Crystal  Symmetry  Case  Theory  Remark  Result
bare monoclinic HfO2(001)  -  F atom (bonded to S, and to Hf of the surface) of intact adsorbed SF6, coverage 0.95 per nm²  r²SCAN ΔSCF on r²SCAN+rVV10 geometries  its lab check passed, but had no case like this; the surface is metastable, as it has a lower form  F 1s core ionization energy (relative to the vacuum level of the surface with no adsorbate, calibrated using one experimental peak) 694.33 eV
diamond cubic Si  Fd-3m  Pt on Si's site next to Se on Si's site, net spin 0 μB at charge +2 and 1 μB at charge +1  r²SCAN  -  ΔQ (+2/+1) 1.54 amu^½ Å; max. atomic displacement, +2/+1 0.09 angstrom